First-principles data

Compound; Symmetry; Case; Functional; Result
MoN; F-43m; -; r²SCAN; "density of states N(E) averaged over approximately E_F ± 0.2 eV 1.013 states/eV per atom; mean magnitude of the group velocity on the Fermi surface 3.987 10⁵ m/s"
NbZrPb2O6; P4mm, no. 99; under biaxial strain of +1.2% in the (001) plane; r²SCAN; "density of states N(E) averaged over approximately E_F ± 0.2 eV 0.260 states/eV per atom; strain-induced change in total energy 2.703 meV atom⁻¹; average in-plane stress (σ_xx + σ_yy)/2 (tensile > 0) 2.676 GPa"
NiPtCoMn; Pmmm, no. 47; under biaxial strain of -1.5% in the (001) plane; GGA-PBEsol; "density of states N(E) averaged over approximately E_F ± 0.2 eV 1.162 states/eV per atom; mean magnitude of the group velocity on the Fermi surface 2.671 10⁵ m/s; spin polarisation in the vicinity of the Fermi level 29.75 %; maximum site-projected spin moment 2.762 Bohr magnetons; strain-induced change in total energy 5.826 meV atom⁻¹; average in-plane stress (σ_xx + σ_yy)/2 (tensile > 0) -5.290 GPa"
AlNbTiC; P-3m1, no. 164; -; LAK; density of states N(E) averaged over approximately E_F ± 0.2 eV 0.276 states/eV per atom